[r2SCAN] amorphous phase of In-Ga-Zn-O with 4:2:3 cation stoichiometry, O atom (bonded to 3 In and 1 Ga; 2.78 Å from the defect) at interstitial H (charge -1; as a hydroxyl; nearest metals Zn at 2.4 Å, Ga at 2.5 Å, Zn at 3.0 Å, In at 3.2 Å and Ga at 3.3 Å) (remark: such values missed their lab check; a learned potential made the glass; it may ionize in a larger cell; metals trap two of the electrons, and in HSE06 such forms are almost never as stable as charge +1; includes a lasting rearrangement of the glass): ¹⁷O C_Q = -2.81 MHz, quadrupolar asymmetry = 0.80
[HSE06 on r²SCAN geometries] amorphous phase of In-Ga-Zn-O with 2:1:1 cation stoichiometry, O atom (bonded to 2 In, 1 Ga and 1 Zn; 3.29 Å from the defect) at interstitial H (charge +1; as a hydroxyl; nearest metals Zn at 2.4 Å, Ga at 2.5 Å, In at 2.7 Å, Zn at 2.8 Å and Ga at 3.1 Å) (remark: such values missed their lab check; a learned potential made the glass): ¹⁷O C_Q = 2.55 MHz
[r2SCAN] amorphous phase of In-Ga-Zn-O with 2:2:1 cation stoichiometry, O atom (bonded to 1 In and 2 Ga; to 2 In and 2 Ga without the defect; 3.77 Å from the defect) at interstitial H (charge +1; as a hydroxyl; nearest metals Ga at 2.3 Å, Zn at 2.6 Å, Ga at 2.9 Å, In at 3.1 Å and Ga at 3.2 Å) (remark: such values missed their lab check; a learned potential made the glass; includes a lasting rearrangement of the glass): ¹⁷O C_Q = 4.13 MHz, quadrupolar asymmetry = 0.53
[r2SCAN] amorphous InGaZnO4 of low density (4.75 g/cm³), O atom (bonded to 1 In, 1 Ga and 1 Zn; 2.32 Å from the defect) at interstitial H (charge -1; as a hydroxyl; nearest metals In at 2.5 Å, Zn at 2.5 Å, In at 2.8 Å, Ga at 2.9 Å and In at 3.0 Å) (remark: such values missed their lab check; a learned potential made the glass; metals trap two of the electrons, and in HSE06 such forms are almost never as stable as charge +1): ¹⁷O C_Q = 5.17 MHz, quadrupolar asymmetry = 0.38
[HSE06 on r²SCAN geometries] amorphous phase of In-Ga-Zn-O with 1:4:1 cation stoichiometry, O atom (bonded to 3 Ga at 1.83 to 2.01 Å), quenched sample no. 2, free of defects (remark: such values missed their lab check; a learned potential made the glass): ¹⁷O C_Q = 4.94 MHz
[r2SCAN] amorphous In-Zn oxide (In:Zn = 5:1), O atom (bonded to 3 In; 3.38 Å from the defect) at an O vacancy (charge 0; the missing O was bonded to 3 In; nearest metals In at 1.9 Å, In at 2.5 Å, In at 2.5 Å, In at 3.1 Å and In at 3.3 Å) (remark: such values missed their lab check; a learned potential made the glass; it may ionize in a larger cell): ¹⁷O C_Q = 7.89 MHz, quadrupolar asymmetry = 0.14
[r2SCAN] amorphous gallium zinc oxide with an atomic Ga:Zn ratio of 1:5, O atom (bonded to 4 Zn; 2.76 Å from the defect) at interstitial H (charge -1; as a hydroxyl; nearest metals Zn at 2.5 Å, Zn at 2.5 Å, Zn at 2.6 Å, Zn at 2.6 Å and Zn at 3.1 Å) (remark: such values missed their lab check; a learned potential made the glass; metals trap two of the electrons, and in HSE06 such forms are almost never as stable as charge +1; includes a lasting rearrangement of the glass): ¹⁷O C_Q = 3.49 MHz, quadrupolar asymmetry = 0.39
[r2SCAN] amorphous In2O3, O atom (bonded to 4 In; 2.90 Å from the defect) at interstitial H (charge +1; as a hydroxyl; nearest metals In at 2.5 Å, In at 2.6 Å, In at 2.7 Å, In at 2.8 Å and In at 3.0 Å) (remark: such values missed their lab check; a learned potential made the glass): ¹⁷O C_Q = 2.27 MHz, quadrupolar asymmetry = 0.66
[HSE06 on r²SCAN geometries] amorphous indium zinc oxide with an atomic In:Zn ratio of 1:1, O atom (bonded to 1 In and 3 Zn; 2.74 Å from the defect) at interstitial H (charge -1; as H on metal; nearest metals Zn at 1.8 Å, In at 1.9 Å, Zn at 2.0 Å, Zn at 3.0 Å and In at 3.1 Å) (remark: such values missed their lab check; a learned potential made the glass; it may ionize in a larger cell; usually not the lowest form at this charge; the sign means little, as η is near 1): ¹⁷O C_Q = 2.47 MHz
[HSE06 on r²SCAN geometries] amorphous indium zinc oxide with an atomic In:Zn ratio of 1:3, O atom (bonded to 3 In and 1 Zn; 3.20 Å from the defect) at interstitial H (charge +1; as a hydroxyl; nearest metals Zn at 2.3 Å, Zn at 2.3 Å, Zn at 2.5 Å, Zn at 2.5 Å and In at 2.6 Å) (remark: such values missed their lab check; a learned potential made the glass): ¹⁷O C_Q = -1.87 MHz
[r2SCAN] amorphous Ga2O3, O atom (bonded to 3 Ga; 1.92 Å from the defect) at an O vacancy (charge +2; the missing O was bonded to 4 Ga; nearest metals Ga at 2.1 Å, Ga at 2.2 Å, Ga at 2.3 Å, Ga at 2.4 Å and Ga at 3.3 Å) (remark: such values missed their lab check; a learned potential made the glass): ¹⁷O C_Q = 3.96 MHz, quadrupolar asymmetry = 0.74
[r²SCAN with semicore states] amorphous phase of In-Ga-Zn-O with 3:2:1 cation stoichiometry, O atom (bonded to 2 In and 1 Zn at 2.06 to 2.09 Å), quenched sample no. 1, free of defects (remark: such values missed their lab check; a learned potential made the glass): ¹⁷O C_Q = 3.17 MHz
[LAK on r²SCAN geometries] amorphous phase of In-Ga-Zn-O with 1:1:2 cation stoichiometry, O atom (bonded to 1 In and 3 Zn; 2.99 Å from the defect) at interstitial H (charge +1; as a hydroxyl; nearest metals Zn at 2.2 Å, Zn at 2.4 Å, Zn at 2.5 Å, Ga at 2.5 Å and In at 2.7 Å) (remark: such values missed their lab check; a learned potential made the glass; the sign means little, as η is near 1): ¹⁷O C_Q = -1.73 MHz
[LAK on r²SCAN geometries] amorphous phase of In-Ga-Zn-O with 1:2:1 cation stoichiometry, O atom (bonded to 1 In and 3 Zn; 2.96 Å from the defect) at interstitial H (charge -1; as a hydroxyl; nearest metals Ga at 2.4 Å, Zn at 2.5 Å, Zn at 2.5 Å, In at 2.6 Å and Ga at 2.8 Å) (remark: such values missed their lab check; a learned potential made the glass; metals trap two of the electrons, and in HSE06 such forms are almost never as stable as charge +1): ¹⁷O C_Q = 0.92 MHz
[LAK on r²SCAN geometries] amorphous In-Ga-Zn oxide (In:Ga:Zn = 3:1:1), O atom (bonded to 3 In and 1 Ga; 3.31 Å from the defect) at an O vacancy (charge 0; the missing O was bonded to 2 In and 2 Zn; nearest metals In at 1.8 Å, Zn at 2.0 Å, Zn at 2.1 Å, In at 2.4 Å and Zn at 3.2 Å) (remark: such values missed their lab check; a learned potential made the glass): ¹⁷O C_Q = -1.06 MHz
[r2SCAN] amorphous indium gallium oxide with an atomic In:Ga ratio of 3:1, O atom (bonded to 4 In; 3.52 Å from the defect) at an O vacancy (charge +2; the missing O was bonded to 1 In and 2 Ga; nearest metals Ga at 2.1 Å, In at 2.3 Å, Ga at 2.8 Å, In at 3.4 Å and Ga at 3.4 Å) (remark: such values missed their lab check; a learned potential made the glass; includes a lasting rearrangement of the glass): ¹⁷O C_Q = 3.74 MHz, quadrupolar asymmetry = 0.75
[r²SCAN with semicore states] amorphous In-Ga-Zn oxide (In:Ga:Zn = 4:1:1), O atom (bonded to 3 In at 2.04 to 2.08 Å), defect-free, quenched sample 1 (remark: such values missed their lab check; a learned potential made the glass): ¹⁷O C_Q = 4.93 MHz
[LAK on r²SCAN geometries] amorphous In-Zn oxide (In:Zn = 1:5), O atom (bonded to 4 Zn; 3.12 Å from the defect) at an O vacancy holding one H (charge +1; as H on metal; the missing O was bonded to 4 Zn; nearest metals Zn at 1.9 Å, Zn at 2.0 Å, Zn at 2.0 Å, Zn at 2.8 Å and Zn at 3.1 Å) (remark: such values missed their lab check; a learned potential made the glass): ¹⁷O C_Q = 3.13 MHz
[r2SCAN] amorphous phase of In-Ga-Zn-O with 1:3:2 cation stoichiometry, O atom (bonded to 1 In and 2 Ga; 3.04 Å from the defect) at an O vacancy holding one H (charge +1; as H on metal; the missing O was bonded to 3 Ga and 1 Zn; nearest metals Ga at 1.8 Å, Ga at 2.2 Å, Ga at 2.3 Å, Zn at 2.3 Å and Ga at 2.9 Å) (remark: such values missed their lab check; a learned potential made the glass): ¹⁷O C_Q = 4.14 MHz, quadrupolar asymmetry = 0.40
[HSE06 on r²SCAN geometries] amorphous In-Ga-Zn oxide (In:Ga:Zn = 1:3:6), O atom (bonded to 1 Ga and 2 Zn; 3.15 Å from the defect) at an O vacancy (charge +2; the missing O was bonded to 2 Ga and 2 Zn; nearest metals Zn at 2.4 Å, Ga at 2.4 Å, Zn at 2.5 Å, Ga at 3.0 Å and Zn at 3.1 Å) (remark: such values missed their lab check; a learned potential made the glass): ¹⁷O C_Q = 6.21 MHz
[r2SCAN] amorphous Ga-Zn oxide (Ga:Zn = 1:1), O atom (bonded to 1 Ga and 3 Zn; 3.11 Å from the defect) at an O vacancy (charge 0; the missing O was bonded to 2 Ga and 1 Zn; nearest metals Ga at 1.4 Å, Zn at 1.8 Å, Ga at 2.1 Å, Ga at 3.3 Å and Zn at 3.3 Å) (remark: such values missed their lab check; a learned potential made the glass): ¹⁷O C_Q = -3.52 MHz, quadrupolar asymmetry = 0.88
[r2SCAN] amorphous In-Ga-Zn oxide (In:Ga:Zn = 3:1:2), O atom (bonded to 1 In, 1 Ga and 1 Zn at 1.80 to 2.14 Å), defect-free, quenched sample 3 (remark: such values missed their lab check; a learned potential made the glass): ¹⁷O C_Q = 4.90 MHz, quadrupolar asymmetry = 0.50
[LAK on r²SCAN geometries] amorphous indium zinc oxide with an atomic In:Zn ratio of 2:1, O atom (bonded to 3 In and 1 Zn; 3.03 Å from the defect) (the higher in coupling of 2 such) at interstitial H (charge -1; as H on metal; nearest metals Zn at 1.7 Å, In at 1.8 Å, Zn at 3.0 Å, In at 3.2 Å and In at 3.3 Å) (remark: such values missed their lab check; a learned potential made the glass; usually not the lowest form at this charge): ¹⁷O C_Q = 4.58 MHz
[LAK on r²SCAN geometries] amorphous gallium zinc oxide with an atomic Ga:Zn ratio of 5:1, O atom (bonded to 2 Ga and 2 Zn; 2.45 Å from the defect) at an O vacancy (charge +2; the missing O was bonded to 4 Ga; nearest metals Ga at 1.9 Å, Ga at 2.1 Å, Ga at 2.2 Å, Ga at 2.4 Å and Ga at 3.6 Å) (remark: such values missed their lab check; a learned potential made the glass): ¹⁷O C_Q = 3.63 MHz